DFT results

4-atom Ti nanocluster on the CH3-capped Si(111) surface, one CH3 per top Si atom, most stable configuration found, no reaction with the surface | rev-vdW-DF2 (remark: the same calculation in r2SCAN+rVV10 missed its lab check; a much lower form may have been missed; rests on an intact structure that is metastable against reacting with the surface) | energy per atom above the bulk-metal reference: 2.78 eV | cluster binding energy per atom with respect to atoms in vacuum (> 0 if bound): 2.61 eV | dissociation energy into adsorbed 2-atom and 2-atom clusters: 1.92 eV
reaction IrF6(g) + (CH3)3CNH2(g) → Ir(s) + CH3CCH(g) + HCN(g) + 6 HF(g) | RPBE//rev-vdW-DF2 (remark: this method missed its lab check, putting depositions too far uphill) | reaction energy without zero-point or thermal corrections: -1.12 eV | Gibbs reaction energy at 200 °C, all gases at 1 bar each: -5.81 eV | Gibbs reaction energy at 300 °C, all gases at 1 bar each: -6.70 eV | Gibbs reaction energy at 400 °C, all gases at 1 bar each: -7.59 eV
Pt [Fm-3m], free-standing 1.25 nm diameter [111] nanowire, 55 atoms per repeat, 300 K, current along the wire | r²SCAN on rescaled PBEsol geometries (remark: not checked against measurements) | ballistic conductance Gb with EF shifted by -0.2 eV: 10.1 G₀ | ballistic conductance Gb with EF shifted by -0.1 eV: 8.97 G₀ | ballistic conductance Gb with EF shifted by +0.1 eV: 8.06 G₀ | ballistic conductance Gb with EF shifted by +0.2 eV: 6.52 G₀
an O vacancy near the interface of amorphous Al2O3 on bixbyite In2O3(001), 2.4 Å into the bixbyite In2O3 from interface 1, total charge 0, reaction: the O vacancy + H2 → 2 H on its cations | r²SCAN + transition-state theory with a kT/h prefactor (remark: one path at one site in one model; the products have a lower arrangement; not checked against measurements) | log10(k_rev/s⁻¹) with zero-point energy correction at 125 °C: -2.6 | log10(k_rev/s⁻¹) with zero-point energy correction at 400 °C: 4.0
silicon dangling bond with three silicon back bonds near the interface of HfO2 on SiO2/Si(001), 0.4 Å into the Si from interface 1, the upper (001) face of Si against SiO2, total charge +1, reaction: Si-H + H in a bond of the channel → bare Si + H2 | r²SCAN + transition-state theory with a kT/h prefactor (remark: one path at one site in one model; the same calculation in HSE06 missed its lab check) | log10 kf (kf in s⁻¹, ZPE-corrected) at 125 °C: 2.8 | log10 kf (kf in s⁻¹, ZPE-corrected) at 400 °C: 7.2 | log10(k_rev/s⁻¹) with zero-point energy correction at 125 °C: 6.1 | log10(k_rev/s⁻¹) with zero-point energy correction at 400 °C: 9.1
gas-phase reaction CuI → Cu + I | a collision-limit estimate on ωB97M(2)//PBE0-D3(BJ) with Lindemann falloff (remark: not checked against measurements) | log10 of the upper-bound first-order rate constant (s⁻¹) at 300 °C under 100 Pa of N2: -18.1
gallium arsenide, As vacancy adjacent to Si substituting for As, q = 0 | DFT (r2SCAN) (remark: such values missed their lab check; one k-point can split like atoms by about 0.3 eV) | ΔEB(As 3d) w.r.t. perfect bulk (initial-state approx., 1 atom, 3.3 Å from defect center): 0.00 eV | ΔEB(As 3d) w.r.t. perfect bulk (initial-state approx., 1 atom, 4.4 Å from defect center): -0.06 eV | ΔEB(As 3d) w.r.t. perfect bulk (initial-state approx., 1 atom, 4.5 Å from defect center): 0.21 eV | ΔEB(As 3d) w.r.t. perfect bulk (initial-state approx., 1 atom, 5.1 Å from defect center): 0.08 eV | ΔEB(As 3d) w.r.t. perfect bulk (initial-state approx., 1 atom, 5.2 Å from defect center): -0.02 eV | arsenic 3d initial-state chemical shift in binding energy, referenced to the perfect lattice and averaged over the 3 atoms in the lower-valued of 2 distinct sets lying 5.3 Å from the centre of the defect: -0.08 eV
amorphous phase of InGaZnO4 (270 K/ps quench), O atom (bonded to 2 In, 1 Ga and 1 Zn at 1.98 to 2.34 Å), defect-free, melt-quenched sample 6 | DFT (r2SCAN) (remark: such values missed their lab check; a learned potential made the glass) | ¹⁷O QCC (C_Q): 1.44 MHz | η (EFG): 0.88
an isolated pair of neutral Mg and P atoms, lowest electronic state found, spin-unrestricted | scalar-relativistic MP2 (remark: unlike r2SCAN's) | net number of unpaired electrons at 0.15 Å: 1
near-interfacial V_O defect with one N atom added, a-SiO2 on a-InGaZnO4, a-InGaZnO4 side of interface 1, d = 0.8 Å | DFT (r2SCAN) (remark: one site in one model; a lower structure may be missing; the passivant doesn't stay bonded at the defect; includes a wider rearrangement of the stack; an unsure charge correction; its depth differs with its charge; not checked against measurements) | dissociation energy for release of a free N atom, EF = E_VBM of a-InGaZnO4: 5.21 eV | binding energy of N relative to a free N atom (positive if bound), Fermi level at midgap of amorphous InGaZnO4: 3.70 eV
gas-phase abstraction reaction of H atoms with IrCl(CO)3 to give Ir(CO)3 and HCl | ωB97X-D3(BJ) | doublet TS entropy relative to isolated reactants (T = 298 K, p = 1 bar): -92.4 J/(mol K) | zero-point energy correction to the activation enthalpy from separated reactants (doublet pathway): 8.9 kJ mol⁻¹
ZrO2:Sc (Pca2₁, 6.25% cation-site substitution, 1.56% of O sites vacant for charge balance), in-plane cell vectors of the polar phase's (111) plane scaled by +1% biaxial strain, own orientation of lowest energy, one special quasi-random Zr30Sc2O63 cell | DFT-LDA (remark: not checked against measurements) | energy relative to the polar o-phase (Pca2_1) film: 0.0 meV per formula unit
dissociative electron attachment to gas-phase GaBr yielding Br⁻ and Ga | B2GP-PLYP-D3(BJ)//ωB97X-D3(BJ) (remark: not checked against measurements) | thermochemical threshold at 0 K: 0.95 eV
Σ59 (7-13)[11-2] symmetric tilt grain boundary in rock-salt HfN | DFT (r2SCAN) (remark: not checked against measurements) | W_sep: 2.46 J m⁻²
V/N co-substituted polar orthorhombic Hf0.5Zr0.5O2, V at 6.25% of the cation sublattice and N at 3.12% of the anion sublattice, zero stress, single Hf15Zr15V2O62N2 SQS, homogeneous polarization switching via Pbcm, O ions crossing the cation planes | DFT (PBEsol) (remark: not checked against measurements) | energy barrier for polarization reversal: 135.6 meV per formula unit | E_reversed − E_initial (dopants fixed in place): 0.8 meV per formula unit | spontaneous polarization Ps (half the switched charge along c): 71.3 μC cm⁻²
calcium disilicide [R-3m, #166], C substituting for Si, 6c silicon site, first neighbor another silicon atom 2.38 Å away | r²SCAN + defect scattering theory (remark: not checked against measurements) | Δρ0,avg/c in the dilute limit: 40.1 μΩ cm per at.% | dilute-limit defect resistivity per at.% for current along a: 28.1 μΩ cm per at.% | residual resistivity increase per at.% of defects along [001], dilute limit: 64.1 μΩ cm per at.%
(001)-oriented ferroelectric BaTiO3 film (P4mm) sandwiched between short-circuited rhodium-terminated RhAl(001) electrodes, 16 cation planes thick, ending in TiO2 below and BaO above, CsCl-type RhAl strained to fit the film, abrupt single-domain model, polarized toward the top interface | r²SCAN+rVV10 (remark: not checked against measurements; the electrode is strained by up to 5.7%) | normal component of the electric field within the film (negative if directed against the polarisation): 0.5 MV/cm
cyclo-[CH2CH2CHCHCH] on Al-terminated Al3Ta(110) | rev-vdW-DF2 | net atoms-in-molecules (AIM) charge of the adsorbate: -0.83 e | adsorption-induced work function change at a coverage of one adsorbate per 1.4 nm²: -0.17 eV | highest harmonic vibrational frequency of the adsorbate: 3064 cm^-1
the aqueous equilibrium [Zn(H2O)6]²⁺ + C4H4NO2⁻ ⇌ [Zn(C4H4NO2)(H2O)5]⁺ + H2O, ligand, in any protonation state: succinimidate | PBE0-D3(BJ)/SMD//B3LYP-D4 with no outer waters (remark: the same calculation in ωB97M-V/SMD missed its lab check; the method's mean absolute error on like measurements is 8.8 log units) | log10 of the complex formation constant at 25 °C: 10.7
amorphous mixed oxide of indium, gallium and zinc in the atomic proportions 2:1:1, Ga atom (neighbours O at 1.83, 1.87 and 1.89 Å; H at 1.60 Å; nearest metal Ga at 3.14 Å; 1.6 Å from the defect) at interstitial H (charge -1; as H on metal; nearest metals Ga at 1.6 Å, In at 2.1 Å, Ga at 2.9 Å, Ga at 3.3 Å and Ga at 3.7 Å) | DFT (r2SCAN) (remark: such values missed their lab check; a learned potential made the glass; usually not the lowest form at this charge; includes a lasting rearrangement of the glass) | quadrupole interaction constant C_Q of the ⁷¹Ga nucleus: -14.3 MHz | η (EFG): 0.13
the aqueous cleavage of the Si-O bond of Si(CH2Cl)(OH)2-OSiH3 (a cluster model of a low-k film or a silane's monolayer) by water (helped by H3PO4), 3 further explicit waters, etchant at 1 mol/L, associative path | r²SCAN-D4/SMD//B3LYP-D4 (remark: this method missed its lab check) | complexation free energy at 25 °C (reactant complex minus separated reactants): 7.9 kJ mol⁻¹ | ΔG of the adduct intermediate with respect to the separate reactants at 25 °C: 75.0 kJ mol⁻¹ | ΔG(separated reactants → product complex) at 25 °C: 24.9 kJ mol⁻¹
bare W(110), adsorbed product of the step SiMe3* → SiMe2* + Me* (earlier: SiMe3(NMe2) dissociates at its bond to NMe2), coverage 0.88 per nm² | r²SCAN on r²SCAN+rVV10 geometries (remark: the product may have lower forms) | work function of the adsorbate-covered surface: 3.66 eV
gaseous SiH2(NMe3), name: dihydrido(trimethylamine)silicon | PBE0-D3(BJ)//ωB97X-D3(BJ) (remark: not checked against measurements) | vertical ionization energy: 7.07 eV | adiabatic ionization energy (AIE): 6.46 eV
bare copper(111), RuO4 adsorbed on a full inhibitor layer of CF3COOH (bound by CF3COOH → C2O2F3* + ½ H2; 6.1 per nm²), less one molecule per cell,, surface cell area 1.48 nm² | optB88-vdW//r²SCAN+rVV10 (remark: not checked against measurements; the inhibitors move aside, over an unknown barrier) | energy change on adsorption of the intact molecule (negative if bound): -2.61 eV
NiAl [Pm-3m], F trapped at a vacancy of Ni | PBEsol on rescaled r²SCAN geometries (remark: not checked against measurements) | log10 of the vacancy concentration per host atom required to trap 50% of the F at 100 °C: -29.3 | log10 of the vacancy concentration per host atom required to trap 50% of the F at 400 °C: -16.6 | log10 of the vacancy concentration per host atom required to trap 50% of the F at 800 °C: -10.7
gaseous BaI, name: barium monoiodide | ωB97M-V//ωB97X-D3(BJ) (remark: not checked against measurements; the ion may have a lower form; the neutral has a lower form) | adiabatic ionization energy (AIE): 4.94 eV
the gas-phase dissociation NiO(OH) → Ni(OH) + O | PBE0-D3(BJ)//ωB97X-D3(BJ) (remark: not checked against measurements) | bond dissociation energy at 0 K: 3.85 eV
Al(CH3)3(ads) → Al(CH3)2(ads) + CH3(ads) on θ-CuAl2(001) (Al-terminated, Cl precoverage 5.5 nm⁻²), supercell area of 1.46 nm² | optB88-vdW//rev-vdW-DF2 (remark: the same calculation in rev-vdW-DF2 missed its lab check on clean surfaces' barriers; the surface itself rearranges; the layer rearranges into a higher form than its reference, and a lower one may exist; it binds differently on the clean surface) | ΔETS relative to the clean surface (gas-phase reference for both): 0.32 eV
OH adsorbed on α-cristobalite SiO2(101) with 4.9 × 10¹⁴ single silanols per cm², molecularly adsorbed at 0.61 per nm² | RPBE-D3//r²SCAN+rVV10 (remark: the same calculation in r2SCAN+rVV10 missed its lab check) | E_slab+ads − E_slab − E_ads,free: -0.43 eV
NH2- and H-covered AlN(10-10), each outermost Al bearing one NH2 and each outermost N one H, reaction N-H* + AlCl3 → N-AlCl2* + HCl (first ligand exchange), 0.93 nm² supercell | r²SCAN+rVV10 | Al–N distance for the bond formed in the reaction, in the product: 1.80 Å
amorphous In-Ga-Zn oxide (In:Ga:Zn = 4:1:1), Zn atom (neighbours O at 1.91, 1.91 and 2.06 Å; H at 1.64 Å; nearest metal Ga at 3.01 Å; 1.64 Å from the defect) at an O vacancy holding one H (charge -1; as H on metal; the missing O was bonded to 3 In and 1 Zn; nearest metals Ga at 1.7 Å, In at 1.7 Å, In at 2.5 Å, In at 2.9 Å and Zn at 3.2 Å) | r²SCAN ΔSCF (remark: not checked against measurements; a learned potential made the glass; metals trap two of the electrons, and in HSE06 such forms are almost never as stable as charge +1; without the cell's charged background, about 0.2 eV higher per unit of positive charge) | EB(Zn 2p) − ⟨EB(Zn 2p, defect-free film)⟩: -0.33 eV
initially bare α-Al2O3(0001), after adsorbing 0.7 HBr per nm², 1.37 nm² cell | r²SCAN+rVV10 | number of broken back bonds per cell: 0.0